amorphous InGaZnO4 of low density (5.53 g/cm³), O atom (bonded to 1 In and 3 Zn; 2.94 Å from the defect) at an O vacancy holding two H (charge 0; as two H on metals; the missing O was bonded to 1 In, 1 Ga and 1 Zn; nearest metals Zn at 2.6 Å, In at 2.6 Å, Ga at 2.7 Å, Zn at 2.9 Å and Zn at 3.2 Å)
functional: LAK on r2SCAN geometries
remark: such values missed their lab check; a learned potential made the glass; the sign means little, as η is near 1
¹⁷O C_Q: 2.83 MHz